{"compound": "CsCu4P3", "space_group": "R-3m", "method": "HSE06 hybrid DFT", "computed bandgap energy [eV]": 0.0}
{"compound": "Al2Ga2P3As", "space_group": "Fmm2", "method": "GW (G0W0 from r²SCAN)", "computed bandgap energy [eV]": 2.3}